Simulation summary

1. HfNbTi2O8 (space group #35): r²SCAN largest spin moment on one atom 0.401 μB